DFT results

Sr3Sc4O9 (R-3m, rhombohedral) by HSE06+BSE => binding energy of the lowest direct exciton 0.479 eV, refractive index at 589 nm with excitons 2.120